DFT results

## PbHg2SeTe2 (Cm)
PET-OMAD-S (machine-learned potential) results
E_form: -0.14 eV/atom

## YLuCl2Br4 (C2)
r2SCAN+D3(BJ) results
E_form: -2.43 eV/atom

## V2FeIr3 (Cmmm)
GGA-PBEsol results
E_form: -0.44 eV/atom

## Ca2Au2Ag3 (C2/m)
GGA-PBEsol results
E_form: -0.44 eV/atom

## K5CuSb2 (R-3m)
GGA-PBEsol results
E_form: -0.35 eV/atom

## manganese tetraboride (Immm)
N12 results
E_form: -0.39 eV/atom

## Mn2RhN (P-6m2)
HSE results
remark: doubtful: it includes the strain energy of another functional's geometry
E_form: 0.81 eV/atom

## CaNiSi2 (Cmcm)
r²SCAN results
E_form: -0.61 eV/atom

## ZnPb3Se2Te2 (Cmmm)
LDA results
remark: doubtful: it includes the strain energy of another functional's geometry
E_form: -0.36 eV/atom

## Ti2Cr (I4/mmm)
MACE-MPA-0 (machine-learned potential) results
E_form: 0.02 eV/atom

## Nb2IrCo (R-3m)
r²SCAN results
E_form: -0.24 eV/atom

## BaPt4O8 (R-3m)
SCAN results
remark: doubtful: it includes the strain energy of another functional's geometry
E_form: -0.94 eV/atom

## Zr4CdC3 (P63/mmc)
GGA-PBEsol results
E_form: -0.79 eV/atom

## NbMoTe4 (P-3m1)
GGA-PBEsol results
remark: doubtful: it includes the strain energy of another functional's geometry
E_form: -0.37 eV/atom

## Hf3PbC2 (P63/mmc)
r²SCAN results
E_form: -0.94 eV/atom

## Cu2SrGeS4 (I-42m)
GGA-PBEsol results
E_form: -0.80 eV/atom